Computed values

Within HSE06, a Si dangling bond (backed by two Si and one O) with added H near the interface of HfO2/SiO2 on Si(001) (model 2) (0.6 Å into the Si from interface 1, the upper (001) face of Si against SiO2) (remark: one site in one model; shallow levels aren't counted; a lower structure may be missing) is found to have a stable defect charge state q from VBM to CBM of Si of 0.00 e.

an O vacancy near the interface of SiO2 on Si(001) under 1.5% biaxial tension (2.7 Å into the amorphous SiO2 from interface 1, at a site bonded to 2 Si) was studied in TASK (remark: one site in one model; shallow levels aren't counted), where its stable defect charge state q from VBM to CBM of Si equals 0.00 e.